Computed values

Q: What does PET-OMat-S (machine-learned potential) give for RhNi₅MnTa (Pmmm) (-0.8% uniaxial strain along [010])?
A: The E(ε) − E(0) is 0.637 meV/atom and the uniaxial normal stress (compression negative) is -2.126 GPa.